With r2SCAN, we obtain for magnesium antimonide (Ia-3, No. 206) a non-SOC r2SCAN band gap of 1.61 eV. Measurements on Mg3Sb2 (α, P-3m1) find a band gap of 0.82 eV (298 K).
With r2SCAN+rVV10, we obtain for Dy2K3Se6Tm (C2/m, No. 12) an electron DOS mass m_de of 1.4 m₀, a 300 K effective density of conduction-band states N_C of 3.9e+19 cm⁻³, a gap to the next-higher conduction band of 0.39 eV, a m_h* of 0.68 m₀, a m_h* (DOS) of 1.3 m₀ and a N_v at 300 K of 3.9e+19 cm⁻³.
With r2SCAN, we obtain for CHfNb (Pmn21, No. 31) (remark: metallic, and in good metals electrons carry most of the heat) an electronic thermal conductivity at 300 K from the Wiedemann–Franz law (PBEsol) of 26 W/(m K), a Pugh's ratio B/G of 1.91, a longitudinal acoustic velocity of 5.84 km/s, a transverse elastic wave velocity v_t of 3.24 km/s, a v_m of 3.61 km/s, a characteristic Debye temperature Θ of 434 K and a κ_min of 1.1 W/(m K).
With r2SCAN+rVV10, we obtain for K2Se3Si (C2/m, No. 12) a heat of formation of -1.13 eV per atom.
With r2SCAN, we obtain for Au4Pt (I4/m, No. 87) a reflectance (λ = 450 nm) of 53 %, a reflectance (λ = 550 nm) of 55 %, a reflectance (λ = 633 nm) of 56 % and a reflectance (λ = 650 nm) of 57 %.
Calculations on MgRuGe2 (Cmcm) with r2SCAN yield an elastic constant C11 of 136 GPa, an elastic constant C12 of 78.4 GPa, an elastic constant C13 of 88.9 GPa, an elastic constant C22 of 230 GPa, an elastic constant C23 of 71.0 GPa and an elastic constant C33 of 255 GPa.
With r2SCAN+U, we obtain for Ac2LiMoO6 (P21/c, No. 14) a magnetic moment at the Mo site of 0.52 Bohr magnetons.
With r2SCAN, we obtain for Ga2ScZr (Amm2, No. 38) an unscreened plasma frequency of 3.53 eV, a root-mean-square Fermi velocity of 3.67 ×10⁵ m/s, an interconnect figure of merit ρλ of 15.1 ×10⁻¹⁶ Ω m², a lowest free-carrier plasma energy of 2.39 eV, a maximum Drude plasma frequency of 4.61 eV and a figure of merit ρλ along the optimal transport axis of 8.56 ×10⁻¹⁶ Ω m².
Calculations on InLiSeTe (I212121, No. 24) with r2SCAN+rVV10 yield a V_zz at the Li nucleus of -0.075 ×10²¹ V/m², a lithium electric field gradient (EFG) asymmetry parameter of 0.06, an unsigned quadrupole coupling constant (QCC) of Li of 0.073 MHz, a max. NQR freq. (Li) of 0.036 MHz, a V_zz at the In nucleus of -2.00 ×10²¹ V/m² and an indium electric field gradient (EFG) asymmetry parameter of 0.29.
With r2SCAN, we obtain for Al7Ca6FO16 (I-42d, No. 122) an energy separation between the two highest valence bands of 0.00 eV.
Calculations on vanadium pentoxide (P-1, No. 2) with r2SCAN yield a G of 22.7 GPa, a modulus of elasticity in tension of 59.8 GPa, a Poisson ratio of 0.32, a mass density of 3.17 g/cm³, a B of 47.7 GPa and an elastic anisotropy (universal index) of 2.5. Experimentally, V2O5 (Pmmn) has a density of 3.357 g/cm³ and a bulk modulus of 50 GPa.
Calculations on Ce2Mo2C3 (C2/m) with r2SCAN yield a mean imaginary part of the interband dielectric function from 800 to 2500 nm of 36.
Calculations on CuPt9Y2 (P4/mmm, No. 123) with r2SCAN yield a heat of formation of -0.72 eV per atom.
Calculations on CrI6K2Tl (R-3, No. 148) with r2SCAN+U+rVV10 yield a net spin moment of 0.00 μ_B/atom.
With r2SCAN, we obtain for Hf2Pd3Ti (Cmmm, No. 65) a first-neighbor distance r(Hf–Pd) of 2.77 Å and a first-neighbor distance r(Ti–Pd) of 2.81 Å.
With r2SCAN, we obtain for MoNi6V (Pmm2, No. 25) a mean Bader charge on vanadium atoms of 1.18 e, a mean Bader charge on molybdenum atoms of 0.78 e and a mean Bader charge on nickel atoms of -0.33 e.